First-principles data

Q: What does rev-vdW-DF2//r2SCAN+rVV10 give for the reaction Zr(NMe2)4 → Zr(NMe2)3* + NMe2* (dissociative adsorption) on clean anatase TiO2(101) (1.16 nm² surface cell) (remark: r2SCAN+rVV10 missed its lab check on barriers; a higher saddle may lie on the way; crowded by its periodic images; the saddle covers only a later part of the step)?
A: The energy barrier relative to the adsorbed reactants is 0.65 eV, the ETS relative to the separated reactants is -2.53 eV and the overall ΔE‡ (greatest rise from any state to any that follows it) is 0.65 eV.

Q: What does r2SCAN on HSE06 geometries give for Ti on Hf's site next to a vacancy of O in HfSiO4 [I41/amd] (charge +1, spin 1/2, about Cs symmetry, nucleus: Hf with 8 O at 2.11 to 2.27 Å, 3.62 Å from the atom with the most spin)?
A: The local spin population from Voronoi analysis is 0.003 electrons.

Task: estimate the DFT-HSE06 result for a nearest-neighbor Y_Al–Hf_Al pair in wurtzite aluminium nitride (lowest-energy configuration for each charge state) (remark: its two charges lie on unlike sites or axes; not checked against measurements).
Answer: (0/1−) CTL above the VBM 5.13 eV, dε(0/-1)/dP, referenced to the VBM 3 meV/GPa and pressure coefficient of EC − ε(0/-1) 41 meV/GPa

Task: estimate the harmonic transition-state theory on r2SCAN+rVV10//rev-vdW-DF2 result for F transfer to the surface (TaF5* → TaF4* + F*) on the Si-terminated TaSi2(10-12) slab with a preadsorbed I layer of 6.5 atoms nm⁻² (1.53 nm² surface supercell) (remark: the same calculation in rev-vdW-DF2 missed its lab check on clean surfaces' barriers; the search may have missed a lower arrangement of the layer; may be too fast, as any rise to the separated fragments isn't counted).
Answer: log10 of the reactive sticking coefficient at 300 °C, neglecting site blocking by the layer -13.2